Calculated properties

DFT (PBEsol) gives La2ZnCrO6(11-20) surface (space group R-3) (5.5 Å film) an EA of 3.46 eV.

DFT (PBEsol) gives SrCoGe2(11-20) surface (space group R-3m) (6.0 Å film) a D(E) averaged from about 0.2 eV below to about 0.2 eV above E_F of 0.791 states/eV per atom.

PBEsol+DMFT predicts that AuNi5Se8 (space group F-43m) has a maximum PM-phase persistent d-shell moment of 0.152 Bohr magnetons and a largest unscreened (instantaneous) d-shell local moment of 1.097 Bohr magnetons.

DFT (PBEsol) gives SrMg2PtSi(100) surface (space group I4mm) (11.0 Å film) a workfunction of 3.70 eV.

hybrid DFT (HSE06) predicts that a Sr atom occupying a K lattice site (SrK) (site 2 of 2) in K2CaHfSe4 (space group P2/m) (1 in 8) (remark: doubtful: it includes the strain energy of another functional's geometry) has a substitution energy E_sub of -1.06 eV.

SevenNet-0 (machine-learned potential) predicts that Sc4InSnC2 (space group P-6m2) has an elastic tensor component C44 of 27.89 GPa, a VRH Poisson's ratio of 0.338, an aggregate compressional wave velocity V_P of 5.245 km/s, a polycrystalline shear wave velocity of 2.595 km/s and a Debye temperature Θ_D from the average sound velocity of 326.9 K.

r2SCAN+SOC predicts that the (101) surface of Ca3Y (space group P4/nmm) (11.1 Å film) (remark: doubtful: it includes the strain energy of another functional's geometry) has a specific surface energy of 0.65 J m-2.

DFT (PBEsol) predicts that Au5Ag4(100) surface (space group I4/mmm) (17.3 Å film) has a workfunction of 4.83 eV.

r2SCAN+rVV10 gives CoAgAl2(100) surface (space group I-4m2) (7.3 Å film) a specific surface energy of 1.87 J m-2.

DFT (r2SCAN) predicts that Cs2SCl4Br2(100) surface (space group I4/mmm) (11.1 Å film) has an EA of 4.43 eV.

rVV10 gives a sheet of Zr2VSe6 (space group R-3) (2 layers) a workfunction of 5.68 eV.

vdW-DF3-opt1 gives MgTaIr2(110) surface (space group P4/mmm) (4.2 Å film) (remark: doubtful: it includes the strain energy of another functional's geometry) a specific surface energy of 2.20 J m-2.

hybrid DFT (HSE06) predicts that CuCr4AlSe8 (space group F-43m) has a calculated maximum bandgap in the neighbourhood of the Fermi energy of 1.152 eV, a calculated energy gap between occupied and unoccupied states of 1.152 eV and a max. atomic spin moment m_s of 3.233 Bohr magnetons.

BLYP predicts that Nb2WCrC2(110) surface (space group P4mm) (6.7 Å film) has a D(E) averaged from about 0.2 eV below to about 0.2 eV above E_F of 0.627 states/eV per atom.

HSE06+D3(BJ) predicts that a sheet of ZrTi2Se6 (space group C2/m) (1 layer) has an EA of 5.16 eV.

DFT (PBEsol) predicts that In2GaAl2As5 (space group Imm2) has a hole eff. mass (directional harmonic avg.) of 0.102 mₑ, a G_VRH of 33.93 GPa, a VRH Young's modulus of 86.60 GPa, a VRH Poisson's ratio of 0.276 and a theoretical Vickers hardness (H_v, empirical model) of 5.123 GPa.

DFT (PBEsol) gives Pb3S2Br2 (space group C2/m) a formation energy per atom of -0.75 eV per atom.

optB88-vdW gives ZrTaIr2(110) surface (space group P4/mmm) (8.4 Å film) a workfunction of 3.83 eV.

DFT (r2SCAN) predicts that Mo2Ir5Pt (space group Amm2) has a formation energy per atom of -0.31 eV per atom.

DFT (PBEsol) gives the (100) surface of Cs2HfCl4Br2 (space group C2/m) (12.7 Å film) a calculated direct band gap of 3.754 eV.

DFT (PBEsol) predicts that Hf2Mo2C3 (space group C2/m) has a lowest q = 0 optical phonon frequency ν_opt (minus sign if imaginary) of 141.3 cm-1.

hybrid DFT (HSE06) gives ScPdSi(11-20) surface (space group P-6m2) (10.6 Å film) (remark: doubtful: the cells may differ in a second way, such as a distortion that only some of them made, so their differences needn't come from the stated change) a workfunction of 4.18 eV.

MS-PBEl gives MoSi3C4 (space group Cm) a D(E) averaged from about 0.2 eV below to about 0.2 eV above E_F of 0.284 states/eV per atom.

PET-OMat-S (machine-learned potential) predicts that Pd8CdGa3 (space group P1) has a polycrystalline shear wave velocity of 1.737 km/s and a Debye temperature Θ_D from the average sound velocity of 233.7 K.

PBEsol+DMFT gives MgMnNi2N (space group P4/mmm) a maximum PM-phase persistent d-shell moment of 3.174 Bohr magnetons and a largest unscreened (instantaneous) d-shell local moment of 3.382 Bohr magnetons.

HISS predicts that WNiSi(001) surface (space group Pnma) (13.9 Å film) has a workfunction of 4.55 eV.

r2SCAN+D3(BJ) gives NaAlSi(100) surface (space group P4/nmm) (6.2 Å film) (remark: doubtful: it includes the strain energy of another functional's geometry) a specific surface energy of 0.91 J m-2.

WC gives MgCdZn3Te5(010) surface (space group Cm) (8.8 Å film) (remark: doubtful: it includes the strain energy of another functional's geometry) a specific surface energy of 0.33 J m-2.

DFT (PBEsol) predicts that Bi substituting for Nb in Nb4O5 (space group P42/nmc) (1 in 16) has a substitution energy E_sub of 4.59 eV.

BEEF-vdW gives SrMgAgZn(11-20) surface (space group R3m) (4.7 Å film) a calculated energy band gap of 0.00 eV.

DFT-LDA predicts that a Ga atom occupying a Zn lattice site (GaZn) (next to 3 Se and 1 Te) in ordered ZnSe0.8Te0.2 (space group Cm) (1 in 15) (remark: doubtful: it includes the strain energy of another functional's geometry) has a substitution energy E_sub of 1.24 eV.

hybrid DFT (HSE06) predicts that Ti2WNb2C5 (space group R3m) has a D(E) averaged from about 0.4 eV below to about 0.4 eV above E_F of 0.254 states/eV per atom.